CoO5Sr4 (Pmmn) | r²SCAN | mass density: 5.14 g/cm³ | E_coh per atom: 5.18 eV atom⁻¹
CdZr3 (P63/mmc) | r²SCAN | highest magnetic moment on any atom: 0.19 μ_B | saturation magnetic polarisation J_s: 0.11 T | magnitude of the spin polarization at the Fermi level: 20 % | energetic preference for ferromagnetism over the lowest-lying alternative ordering: 5.1 meV per magnetic atom